Within rev-vdW-DF2, the Sc2Ge(100) surface (P4/nmm) (10.1 Å thick film) (remark: doubtful: it includes the strain energy of another functional's geometry) is found to have a surface energy of 1.5 J/m².
the tetragonal KBH4(001) surface (6.5 Å thick film) was studied in DFT-PBEsol, where its surface energy equals 0.1 J/m².
Within DFT-r2SCAN, the (010) surface of Al2AsSb (Amm2) (8.1 Å film) (remark: doubtful: it includes the strain energy of another functional's geometry) is found to have a surface energy of 0.4 J/m².
Within DFT-HSE06, the Sc3O(10-10) surface (R-3c) (8.1 Å thick film) (remark: doubtful: it includes the strain energy of another functional's geometry) is found to have a surface energy of 1.2 J/m².
Within DFT-r2SCAN, the Sc4Ru3Fe(100) surface (I4/mmm) (6.7 Å thick film) is found to have a surface energy of 2.0 J/m².
Within PET-OMat-S (machine-learned potential), the Co2Ge3O8(110) surface (C2/m) (14.7 Å thick film) is found to have a surface energy of 1.0 J/m².
Within HSEsol, the Li2BaSiTe4(100) surface (I-42m) (7.5 Å thick film) (remark: doubtful: it includes the strain energy of another functional's geometry) is found to have a surface energy of 0.3 J/m².
Within PET-OMat-S (machine-learned potential), the Sc2Se3(010) surface (P2_1/m) (3.8 Å thick film) is found to have a surface energy of 0.4 J/m².
Within r2SCAN+D3(BJ)-ATM, the ScPdAu4(010) surface (C2/m) (4.3 Å thick film) is found to have a surface energy of 1.4 J/m².
Within DFT-HSE06, the Sr3AsSb(100) surface (Pmmn) (4.7 Å thick film) is found to have a surface energy of 0.6 J/m².
Within DFT (LDA), the (110) surface of Ti4CO (I41md) (4.9 Å film) (remark: doubtful: it includes the strain energy of another functional's geometry) is found to have a surface energy of 3.1 J/m².
Within DFT-PBEsol, the Hf2Co4Ga3(010) surface (C2/m) (8.6 Å thick film) is found to have a surface energy of 1.7 J/m².
Within r2SCAN+rVV10, the (110) surface of Tl4ZrTe4 (C2/m) (12.1 Å film) (remark: doubtful: it includes the strain energy of another functional's geometry) is found to have a surface energy of 0.4 J/m².
Within PET-OMAD-S+D3(BJ) (machine-learned potential), the LaInOSe2(110) surface (Aem2) (10.6 Å thick film) is found to have a surface energy of 0.8 J/m².
The (100) surface of LaGa3Al (I4mm) (11.2 Å film) was studied in DFT-HSE06 (remark: doubtful: it includes the strain energy of another functional's geometry), where its surface energy equals 0.6 J/m².
Within DFT-r2SCAN, the Ru2CoAl3(101) surface (P4/mmm) (13.9 Å thick film) (remark: doubtful: it includes the strain energy of another functional's geometry) is found to have a surface energy of 2.7 J/m².
the Hf5Bi4(001) surface (I4/m) (3.8 Å thick film) was studied in DFT-r2SCAN, where its surface energy equals 1.2 J/m².
the Pb2SnS3(100) surface (Immm) (4.1 Å thick film) was studied in TPSS (remark: doubtful: it includes the strain energy of another functional's geometry), where its surface energy equals 0.2 J/m².
The (010) surface of Y3RhNi (P21/m) (5.9 Å film) was studied in DFT-PBEsol, where its surface energy equals 1.2 J/m².
Within DFT-HSE06, the PbGe2F6(010) surface (C2/m) (10.4 Å thick film) (remark: doubtful: it includes the strain energy of another functional's geometry) is found to have a surface energy of 0.0 J/m².
Within DFT-r2SCAN, the Au3InSb2(110) surface (I4/mmm) (8.4 Å thick film) is found to have a surface energy of 0.4 J/m².
Within DFT-PBEsol, the Ag2CuSbTe4(100) surface (I-42m) (6.2 Å thick film) is found to have a surface energy of 0.4 J/m².
Within PET-OMat-S (machine-learned potential), the (010) surface of KTl2Br3 (Immm) (6.5 Å film) is found to have a surface energy of 0.1 J/m².
Within DFT-r2SCAN, the CuGa2AsTe2(100) surface (I-4m2) (4.2 Å thick film) is found to have a surface energy of 0.4 J/m².
Within PET-MAD-S 1.6 (machine-learned potential), the ordered K0.5Li0.5Br(010) surface (Cmcm) (7.2 Å thick film) is found to have a surface energy of 0.2 J/m².
the YAg8(110) surface (I4/mmm) (6.2 Å thick film) was studied in PET-MAD-S 1.6 (machine-learned potential), where its surface energy equals 1.0 J/m².
Within OFR2, the (100) surface of LaPtInGa2 (P4/nmm) (8.8 Å film) (remark: doubtful: it includes the strain energy of another functional's geometry) is found to have a surface energy of 1.1 J/m².
Within DFT-PBEsol, the (10-10) surface of LaPdHg (P-62m) (20.0 Å film) is found to have a surface energy of 1.2 J/m².
the HfZr2Ga2(101) surface (P4/mbm) (11.5 Å thick film) was studied in optB88-vdW (remark: doubtful: it includes the strain energy of another functional's geometry), where its surface energy equals 2.0 J/m².
Within DFT-PBEsol, the KAgC2(110) surface (P4/mmm) (6.0 Å thick film) is found to have a surface energy of 0.1 J/m².
Within PBEsol+D3(BJ), the BeCdSe2(110) surface (Pmc2_1) (13.5 Å thick film) (remark: doubtful: it includes the strain energy of another functional's geometry) is found to have a surface energy of 0.6 J/m².
the Ti2W2CN(100) surface (I-4m2) (6.3 Å thick film) was studied in PET-OMAD-S (machine-learned potential), where its surface energy equals 2.3 J/m².